Calculated properties

Compound & Symmetry & Case & Method & Remark & Total magnetization of the cell [μ_B] & Largest atomic spin magnetic moment [μ_B] \\
\hline
Rb$_2$MnBr$_4$ & I4/mmm & point defect S$_\text{Br}$ (next to 1 Mn), substituted fraction x = 1/16 & DFT-r2SCAN & - & 1 & 4.545 \\
PtBr2I2 & P-1 & neutral I vacancy (site 1 of 2), 30-atom cell & rVV10 & doubtful & 0.467 & 0.081 \\
RbKBrI & P4/mmm & point defect Se$_\text{I}$, substituted fraction x = 1/8 & DFT (LDA) & - & 1 & 0.803 \\
SiSe$_2$ & P2$_1$/c & point defect Sb$_\text{Se}$ (site 2 of 4), substituted fraction x = 1/16 & rVV10 & - & 1 & 0.301 \\
antifluorite Mg2Ge & Fm-3m & P substituting for Mg, 1 in 16 & DFT (LDA) & doubtful & 0.004 & 0.000 \\
RbMnO$_2$ & P$\bar{1}$ & point defect N$_\text{O}$ (site 4 of 6), substituted fraction x = 1/12 & DFT-PBEsol & not the ground state & 23 & 3.203 \\
anatase (TiO$_2$) & - & point defect P$_\text{O}$, substituted fraction x = 1/20 & DFT-PBEsol & - & 1 & 0.381 \\
wolframite-type ZnWO$_4$ & - & point defect Fe$_\text{Zn}$, substituted fraction x = 1/4 & r2SCAN+rVV10 & - & 4 & 3.535 \\
H$_2$HgNCl & Pmma & neutral point defect N$_\text{i}$, 40-atom supercell & DFT (LDA) & - & 1 & 0.308 \\
ZnGa2S4 & P-42m & As substituting for S, 1 in 16 & DFT (LDA) & - & 1 & 0.607 \\
Ba$_2$FeTaO$_6$ & Fm$\bar{3}$m & point defect Sn$_\text{Fe}$, substituted fraction x = 1/4 & DFT-HSE06 & not the ground state & 14 & 4.099 \\
In$_2$TiO$_5$ & Cmcm & point defect N$_\text{O}$ (2-fold site), substituted fraction x = 1/30 & r2SCAN+D3(BJ) & - & 1 & 0.652 \\
Li$_6$NCl$_3$ & P$\bar{3}$m1 & neutral point defect Va$_\text{Li}$ (next to 3 Li and 3 N), 40-atom supercell & AM05 & - & 1.003 & 0.262 \\
Ba$_2$CuWO$_6$ & I4/mmm & neutral point defect O$_\text{i}$, 30-atom supercell & r2SCAN+D3(BJ) & - & 3 & 0.795 \\
scheelite-type BaMoO$_4$ & I4$_1$/a & point defect P$_\text{Mo}$, substituted fraction x = 1/4 & DFT-PBEsol & - & 1 & 0.175 \\
CaPS$_3$ & - & neutral point defect Va$_\text{P}$ in a sheet, 40-atom supercell & r2SCAN+D3(BJ)-ATM & - & 1 & 0.187 \\